Simulation summary

[transition-state theory on RPBE with PBEsol's prefactor] one Mn adatom at the triangular-microfaceted B step of the Hf(0001) surface (remark: the same calculation in r2SCAN+rVV10 missed its lab check on barriers; functionals disagree on its spin): k_edge per path for hopping along the step foot (T = 25 °C) = 1.4e+10 s⁻¹, k_edge per path for hopping along the step foot (T = 100 °C) = 4.1e+10 s⁻¹, k_edge per path for hopping along the step foot (T = 250 °C) = 1.4e+11 s⁻¹
[transition-state theory on r2SCAN+rVV10 with PBEsol's prefactor] isolated Ru adatom on Pd(111) at an A step (square microfacet) (remark: this method missed its lab check on barriers; the adatom is metastable, as it's lower once it enters or rearranges the surface; the slab's magnetism may be an artefact): k_edge per path for hopping along the step foot (T = 25 °C) = 800 s⁻¹, k_edge per path for hopping along the step foot (T = 100 °C) = 72000 s⁻¹, k_edge per path for hopping along the step foot (T = 250 °C) = 1.2e+07 s⁻¹, k_edge per path for hopping along the step foot (T = 400 °C) = 2.1e+08 s⁻¹
[transition-state theory on RPBE with r2SCAN+rVV10's prefactor] one adsorbed Al atom at an A-type step (square microfacet) of Al(111) with an alternating Al–Bi step edge (remark: the same calculation in r2SCAN+rVV10 missed its lab check on barriers; the adatom is metastable, as it's lower once it enters or rearranges the surface; the added element's arrangement is assumed): k_edge per path for hopping along the step foot (T = 25 °C) = 2.8e+09 s⁻¹, k_edge per path for hopping along the step foot (T = 100 °C) = 1.2e+10 s⁻¹, k_edge per path for hopping along the step foot (T = 250 °C) = 6.1e+10 s⁻¹, k_edge per path for hopping along the step foot (T = 400 °C) = 1.5e+11 s⁻¹
[transition-state theory on PBEsol with r2SCAN+rVV10's prefactor] isolated Mo adatom on Re(0001) at an A step (square microfacet) (remark: the same calculation in r2SCAN+rVV10 missed its lab check on barriers): k_edge per path for hopping along the step foot (T = 25 °C) = 0.19 s⁻¹, k_edge per path for hopping along the step foot (T = 100 °C) = 85 s⁻¹, k_edge per path for hopping along the step foot (T = 250 °C) = 90000 s⁻¹, k_edge per path for hopping along the step foot (T = 400 °C) = 4.3e+06 s⁻¹
[transition-state theory on RPBE] single Ir adatom at an A step (with a square microfacet) of fcc Co(111) (remark: the same calculation in r2SCAN+rVV10 missed its lab check on barriers): k_edge per path for hopping along the step foot (T = 25 °C) = 230000 s⁻¹, k_edge per path for hopping along the step foot (T = 100 °C) = 5.9e+06 s⁻¹, k_edge per path for hopping along the step foot (T = 250 °C) = 2.4e+08 s⁻¹, k_edge per path for hopping along the step foot (T = 400 °C) = 1.9e+09 s⁻¹
[transition-state theory on r2SCAN+rVV10] Bi/Au(100), single adatom at a close-packed step (remark: this method missed its lab check on barriers): k_edge per path for hopping along the step foot (T = 25 °C) = 400000 s⁻¹, k_edge per path for hopping along the step foot (T = 100 °C) = 8.8e+06 s⁻¹, k_edge per path for hopping along the step foot (T = 250 °C) = 3e+08 s⁻¹, k_edge per path for hopping along the step foot (T = 400 °C) = 2.1e+09 s⁻¹
[transition-state theory on PBEsol with r2SCAN+rVV10's prefactor] isolated Pd adatom on Os(0001) at an A step (square microfacet) (remark: the same calculation in r2SCAN+rVV10 missed its lab check on barriers): k_edge per path for hopping along the step foot (T = 25 °C) = 0.83 s⁻¹, k_edge per path for hopping along the step foot (T = 100 °C) = 310 s⁻¹, k_edge per path for hopping along the step foot (T = 250 °C) = 270000 s⁻¹, k_edge per path for hopping along the step foot (T = 400 °C) = 1.1e+07 s⁻¹
[transition-state theory on PBEsol with r2SCAN+rVV10's prefactor] isolated Hf adatom on Ag(111) at an A step (square microfacet) (remark: the same calculation in r2SCAN+rVV10 missed its lab check on barriers; the adatom is metastable, as it's lower once it enters or rearranges the surface): k_edge per path for hopping along the step foot (T = 25 °C) = 83000 s⁻¹, k_edge per path for hopping along the step foot (T = 100 °C) = 2.6e+06 s⁻¹, k_edge per path for hopping along the step foot (T = 250 °C) = 1.3e+08 s⁻¹, k_edge per path for hopping along the step foot (T = 400 °C) = 1.2e+09 s⁻¹
[transition-state theory on r2SCAN+rVV10] a single Sn adatom at a B step (with a triangular microfacet) of Zn(0001) (remark: this method missed its lab check on barriers; only a scale, as the barrier is under 3 kT): k_edge per path for hopping along the step foot (T = 400 °C) = 8.2e+10 s⁻¹
[transition-state theory on PBEsol] isolated Ti adatom on Rh(111) at an A step (square microfacet) (remark: the same calculation in r2SCAN+rVV10 missed its lab check on barriers): k_edge per path for hopping along the step foot (T = 25 °C) = 38000 s⁻¹, k_edge per path for hopping along the step foot (T = 100 °C) = 1.5e+06 s⁻¹, k_edge per path for hopping along the step foot (T = 250 °C) = 1e+08 s⁻¹, k_edge per path for hopping along the step foot (T = 400 °C) = 1e+09 s⁻¹